First-principles data

NaAgGeO<sub>3</sub> (P2<sub>1</sub>2<sub>1</sub>2<sub>1</sub>, no. 19) | DFT (r2SCAN) | heat of formation: -1.42 eV atom⁻¹
LuY17Ir6O36 (P1) | r2SCANh | heat of formation: -3.08 eV atom⁻¹
cubic ZrOS | hybrid DFT (HSE06) | heat of formation: -2.70 eV atom⁻¹
BaNi3Si2 (C2/m) | DFT (r2SCAN) | heat of formation: -0.44 eV atom⁻¹
Co<sub>3</sub>Al<sub>2</sub>B<sub>2</sub> (Cmmm, no. 65) | DFT (r2SCAN) | heat of formation: -0.34 eV atom⁻¹
cubic AgNY3 (No. 221) | DFT (r2SCAN) | heat of formation: -0.85 eV atom⁻¹
ZrTaN (P4/nmm, no. 129), NM calculation | r2SCAN+rVV10 | heat of formation: -1.32 eV atom⁻¹
Nb<sub>3</sub>VSe<sub>6</sub> (P6<sub>3</sub>22, no. 182) | r2SCAN+rVV10 | heat of formation: -1.12 eV atom⁻¹
Sc<sub>3</sub>TiO<sub>6</sub> (P2<sub>1</sub>/m, no. 11) | DFT (r2SCAN) | heat of formation: -3.57 eV atom⁻¹
U<sub>4</sub>Ni<sub>2</sub>C<sub>5</sub> (Pmmm, no. 47) | DFT (r2SCAN) | heat of formation: -0.24 eV atom⁻¹
Sr<sub>2</sub>Ca<sub>2</sub>P<sub>3</sub> (C2/m, no. 12) | r2SCAN+rVV10 | heat of formation: -1.27 eV atom⁻¹
MgPd<sub>3</sub>P<sub>16</sub>F<sub>48</sub> (F-43m, no. 216) | r2SCAN+rVV10 | heat of formation: -2.38 eV atom⁻¹
TlTb<sub>5</sub>Te<sub>4</sub> (I4/m, no. 87) | DFT (r2SCAN) | heat of formation: -1.40 eV atom⁻¹
AgHg2AlSe4 (I-42m) | r2SCAN+rVV10 | heat of formation: -0.47 eV atom⁻¹
MgGaAlSe<sub>4</sub> (I-4, no. 82) | hybrid DFT (HSE06) | heat of formation: -1.03 eV atom⁻¹
NaAuTe (P6<sub>3</sub>/mmc, no. 194) | DFT (r2SCAN) | heat of formation: -0.61 eV atom⁻¹
Ca<sub>23</sub>CuHf<sub>4</sub>O<sub>32</sub> (Cm, no. 8) | r2SCAN0 | heat of formation: -3.26 eV atom⁻¹
Ga<sub>5</sub>As<sub>3</sub>Te<sub>3</sub> (Pc, no. 7) | r2SCAN+rVV10 | heat of formation: -0.40 eV atom⁻¹
Pd<sub>6</sub>AuZn (Fm-3m, no. 225) | DFT (PBEsol) | heat of formation: -0.19 eV atom⁻¹
AcGaO3 (Pm-3m) | hybrid DFT (HSE06) | heat of formation: -2.78 eV atom⁻¹
MgPdSn (F-43m, no. 216) | DFT (r2SCAN) | heat of formation: -0.55 eV atom⁻¹
AuSb (P6<sub>3</sub>/mmc, no. 194) | r2SCAN+rVV10 | heat of formation: 0.03 eV atom⁻¹
Ba2LuBiO6 (R-3) | DFT (r2SCAN) | heat of formation: -2.68 eV atom⁻¹
NaV2O4 (Pnma) | DFT (r2SCAN) | heat of formation: -2.57 eV atom⁻¹
Na6MgZr3Si2O8(PO4)4 (P1) | r2SCAN+rVV10 | heat of formation: -2.88 eV atom⁻¹
YSbSe<sub>3</sub> (Pnma, no. 62) | r2SCAN+rVV10 | heat of formation: -1.21 eV atom⁻¹
SrAu4Cd2 (I4/mmm) | DFT (r2SCAN) | heat of formation: -0.51 eV atom⁻¹
Cs<sub>2</sub>Ga<sub>3</sub>(As<sub>3</sub>O<sub>10</sub>)(AsO<sub>4</sub>)<sub>2</sub> (C2/c, no. 15), NM calculation | r2SCAN+rVV10 | heat of formation: -1.72 eV atom⁻¹
Fe<sub>2</sub>Co<sub>5</sub> (C2/m, no. 12) | DFT (r2SCAN) | heat of formation: -0.12 eV atom⁻¹
Ag7Cd4CrSi4S16 (P1) | r2SCANh | heat of formation: -0.62 eV atom⁻¹
Sr<sub>3</sub>InP<sub>3</sub> (Pnma, no. 62) | r2SCAN+rVV10 | heat of formation: -1.17 eV atom⁻¹
Be7Cd8SnGe16P32 (I-4) | HSEsol | heat of formation: -0.15 eV atom⁻¹